{"formula": "bare TiN(100)", "case": "tricarbonyl(cycloheptatriene)molybdenum adsorbed on a full inhibitor layer of 3-hexyne (bound by hexyne → C6H9* + ½ H2; 2.8 per nm²), less one molecule per cell,, 1.78 nm² cell", "xc": "optB88-vdW//r2SCAN+rVV10", "remark": "not checked against measurements; its electronic state is in doubt", "molecular adsorption energy (negative if bound) [eV]": -1.29}